ωB97M-V/SMD//B3LYP-D4 with no outer waters predicts that the formation of [Ga(C3H7NO2)(OH)(H2O)4]²⁺ from [Ga(H2O)6]³⁺ and C3H6NO2⁻ in aqueous solution with release of H2O (ligand, in any protonation state: β-alaninate) (remark: this method missed its lab check; the method's mean absolute error on like measurements is 8.1 log units) has a decadic logarithm of the complexation constant at 25 °C of 22.5 and a ΔG° of reaction at 25 °C of -128.4 kJ/mol.

ωB97M-V//PBE0-D3(BJ) in PySCF gives the gas-phase reaction Ni(CH2CHCH2)2 → NiH(CH2CHCH2) + CH2CCH2 (remark: not checked against measurements) a ΔH_r(T = 298 K) of 289.1 kJ/mol.